First-principles data

## ZrSiO4 [I41/amd], Re on Zr's site
DD-RSH-CAM results
dNN(Re–O) at q = -3: 2.06 angstrom
off-center displacement of Re (charge state -3): 0.74 angstrom

## rutile TiO2 [P42/mnm], Re on Ti's site
HSE06 results
remark: this charge state isn't settled
dNN(Re–O) at q = +3: 1.83 angstrom
off-center displacement of Re (charge state +3): 0.01 angstrom
dNN(Re–O) at q = +2: 1.86 angstrom
off-center displacement of Re (charge state +2): 0.00 angstrom
dNN(Re–O) at q = +1: 1.92 angstrom
off-center displacement of Re (charge state +1): 0.00 angstrom